Calculated properties

Formula, Space group, System, Functional, Result
monoclinic Ba₂LaO₆Zr, C2/m, -0.8% uniaxial strain along [010], HSE06, cell volume per atom 17 Å^3/atom
Cd4HgTe5, R3m, -, Stillinger-Weber (force field), bulk modulus B_0 43 GPa